Computed values

When CsKHfS3 (C2/c) is calculated with r2SCAN with spin–orbit coupling, the valence spin splitting is 0.00 meV, the valence spin splitting coefficient α is 0.00 eV Å, the conduction spin splitting is 0.00 meV and the conduction spin splitting coefficient α is 0.00 eV Å.